{"compound": "α-quartz SiO2", "space_group": "P3221", "system": "Hf on Si's site next to interstitial H, net spin 1 μB at charge 0 and 0 μB at charge -1, in a metastable form at charge -1", "method": "HSE06", "remark": "one charge is never the lowest (negative U); such values missed their lab check", "lattice relaxation energy in charge state 0, starting from the relaxed structure of charge state -1 [eV]": 1.96, "lattice relaxation energy in charge state -1, starting from the relaxed structure of charge state 0 [eV]": 2.10}
{"compound": "monoclinic hafnium(IV) oxide", "system": "vacancy on the O sublattice paired with an In substitutional on Hf, 3-fold Hf-coordinated O site, mean distance 2.08 Å, total magnetic moment 0 μB for q = -1 and 1 μB for q = -2", "method": "HSE06", "remark": "such values missed their lab check", "lattice relaxation energy in charge state -1, starting from the relaxed structure of charge state -2 [eV]": 0.90, "electron–phonon coupling strength (Huang–Rhys factor) in charge state -1, from the geometry of charge state -2": 24, "1D effective phonon energy ħΩ, charge -1, -1/-2 CCD [meV]": 30, "1D effective phonon energy ħΩ, charge -2, -1/-2 CCD [meV]": 29}
{"compound": "gallium mononitride", "system": "vacancy on the Ga sublattice, spin magnetic moments of 3 and 2 μB in charge states 0 and -1, respectively", "method": "HISS", "remark": "the spin is unsure; such values missed their lab check", "lattice relaxation energy in charge state 0, starting from the relaxed structure of charge state -1 [eV]": 0.68, "electron–phonon coupling strength (Huang–Rhys factor) in charge state 0, from the geometry of charge state -1": 16, "1D effective phonon energy ħΩ, charge 0, 0/-1 CCD [meV]": 37, "lattice relaxation energy in charge state -1, starting from the relaxed structure of charge state 0 [eV]": 0.71, "electron–phonon coupling strength (Huang–Rhys factor) in charge state -1, from the geometry of charge state 0": 16, "1D effective phonon energy ħΩ, charge -1, 0/-1 CCD [meV]": 39}
{"compound": "corundum (aluminum(III) oxide)", "system": "Ir in an interstitial position, spin magnetic moments of 0 and 1 μB in charge states +1 and 0, respectively", "method": "DD-r²SCAN", "remark": "one charge is never the lowest (negative U); such values missed their lab check", "lattice relaxation energy in charge state +1, starting from the relaxed structure of charge state 0 [eV]": 2.25, "electron–phonon coupling strength (Huang–Rhys factor) in charge state +1, from the geometry of charge state 0": 67, "1D effective phonon energy ħΩ, charge +1, +1/0 CCD [meV]": 29, "lattice relaxation energy in charge state 0, starting from the relaxed structure of charge state +1 [eV]": 2.23, "electron–phonon coupling strength (Huang–Rhys factor) in charge state 0, from the geometry of charge state +1": 77, "1D effective phonon energy ħΩ, charge 0, +1/0 CCD [meV]": 25}
{"compound": "elemental silicon", "system": "Sn–vacancy pair, spin magnetic moments of 2 and 1 μB in charge states 0 and -1, respectively", "method": "r2SCAN", "remark": "it has rearranged away from the named sites; the spin is unsure; such values missed their lab check", "lattice relaxation energy in charge state 0, starting from the relaxed structure of charge state -1 [eV]": 0.03, "electron–phonon coupling strength (Huang–Rhys factor) in charge state 0, from the geometry of charge state -1": 1.2, "1D effective phonon energy ħΩ, charge 0, 0/-1 CCD [meV]": 27, "lattice relaxation energy in charge state -1, starting from the relaxed structure of charge state 0 [eV]": 0.03, "electron–phonon coupling strength (Huang–Rhys factor) in charge state -1, from the geometry of charge state 0": 1.2, "1D effective phonon energy ħΩ, charge -1, 0/-1 CCD [meV]": 28}
{"compound": "zinc-blende Si0.5Ge0.5", "space_group": "F-43m", "system": "Cr substitutional on Si, chemically ordered alloy, total spin moment of 2 μ_B in the 0 charge state and 3 μ_B in the -1 charge state", "method": "HISS", "remark": "may be a broken-symmetry spin state; such values missed their lab check", "lattice relaxation energy in charge state 0, starting from the relaxed structure of charge state -1 [eV]": 0.14, "electron–phonon coupling strength (Huang–Rhys factor) in charge state 0, from the geometry of charge state -1": 11, "1D effective phonon energy ħΩ, charge 0, 0/-1 CCD [meV]": 14, "lattice relaxation energy in charge state -1, starting from the relaxed structure of charge state 0 [eV]": 0.13, "electron–phonon coupling strength (Huang–Rhys factor) in charge state -1, from the geometry of charge state 0": 10, "1D effective phonon energy ħΩ, charge -1, 0/-1 CCD [meV]": 13}
{"compound": "β-trisilicon tetranitride", "system": "Ir in an interstitial position, spin magnetic moments of 1 and 0 μB in charge states 0 and -1, respectively", "method": "HSE06", "remark": "such values missed their lab check", "lattice relaxation energy in charge state 0, starting from the relaxed structure of charge state -1 [eV]": 1.52, "electron–phonon coupling strength (Huang–Rhys factor) in charge state 0, from the geometry of charge state -1": 71, "1D effective phonon energy ħΩ, charge 0, 0/-1 CCD [meV]": 19, "lattice relaxation energy in charge state -1, starting from the relaxed structure of charge state 0 [eV]": 1.40, "electron–phonon coupling strength (Huang–Rhys factor) in charge state -1, from the geometry of charge state 0": 57, "1D effective phonon energy ħΩ, charge -1, 0/-1 CCD [meV]": 21}
{"compound": "4H-carborundum", "system": "interstitial Si, net spin moment: 0 μB for charge +4, 1 μB for charge +3, metastable defect configuration for charge +3", "method": "HSE06", "remark": "one charge is never the lowest (negative U); an unsure charge correction; from an extrapolated curve; such values missed their lab check", "lattice relaxation energy in charge state +3, starting from the relaxed structure of charge state +4 [eV]": 0.23, "electron–phonon coupling strength (Huang–Rhys factor) in charge state +3, from the geometry of charge state +4": 3.3}
{"compound": "indium gallium zinc oxide", "space_group": "P2/m", "system": "Tc substitutional on Ga, cation-ordered structure, total magnetic moment 2 μB for q = +2 and 3 μB for q = +1", "method": "HSE06", "remark": "such values missed their lab check", "lattice relaxation energy in charge state +2, starting from the relaxed structure of charge state +1 [eV]": 1.34, "electron–phonon coupling strength (Huang–Rhys factor) in charge state +2, from the geometry of charge state +1": 36, "1D effective phonon energy ħΩ, charge +2, +2/+1 CCD [meV]": 34, "1D effective phonon energy ħΩ, charge +1, +2/+1 CCD [meV]": 33, "photoluminescence linewidth at 0 K for recombination of a valence-band hole with the defect in charge state +1 [eV]": 0.52}
{"compound": "cubic diindium trioxide", "system": "S substitutional on O, spin magnetic moments of 0 and 1 μB in charge states +2 and +1, respectively", "method": "r2SCAN", "remark": "one charge is never the lowest (negative U); from an extrapolated curve; such values missed their lab check", "lattice relaxation energy in charge state +2, starting from the relaxed structure of charge state +1 [eV]": 1.95, "electron–phonon coupling strength (Huang–Rhys factor) in charge state +2, from the geometry of charge state +1": 43, "lattice relaxation energy in charge state +1, starting from the relaxed structure of charge state +2 [eV]": 1.76, "electron–phonon coupling strength (Huang–Rhys factor) in charge state +1, from the geometry of charge state +2": 77}